Computed values

Crystal, Symmetry, System, Theory, Remark, Result
tetragonal Au₅Pd₄, I4/mmm, -, SevenNet-0 (machine-learned potential), -, elastic constant C44 40.67 GPa; Poisson's ratio (Hill average) 0.413; longitudinal speed of sound in a polycrystal 3.410 km/s; transverse speed of sound in a polycrystal 1.315 km/s; elastic Debye temperature 172.9 K
tetragonal FePb₂Rh₄Zn, P4/mmm, -, rVV10, -, net moment 0.49 μB per atom
monoclinic arsenious sulfide, P2₁/m, using the Sb₂S₃ cell parameters, PBEsol+D3(BJ), doubtful, mean electron mass 0.17 electron masses
cubic AlCoPtTa, F4̄3m, -, WC, -, density of states within about 0.2 eV of the Fermi level 0.856 states/eV per atom; mean Fermi velocity 2.576 10⁵ m/s; spin polarisation near the Fermi level -49.73 %; largest spin moment on one atom 1.122 μB